DFT results

[DFT-r2SCAN] CrSi (chromium monosilicide) (space group P4/nmm, No. 129): volumetric mass density = 5.75 g/cm³, energy above the lowest-energy combination of other phases = 97 meV per atom, atomization energy per atom = 4.22 eV atom⁻¹, DOS(EF) = 0.29 per eV per atom [expt.: CrSi (cubic, P213): density = 5.43 g/cm³ (theoretical density)]